First-principles data

LDA predicts that triclinic Zn2LuSbSO5 (#1) has an orientationally averaged effective hole mass (harmonic average) of 0.981 m₀.

r²SCAN+SOC gives In4GaPAs4 (Imm2) (-2.4% uniaxial strain along [010]) a total energy per atom referenced to zero strain of 4.389 meV per atom and a uniaxial stress (tension positive) of -2.212 GPa.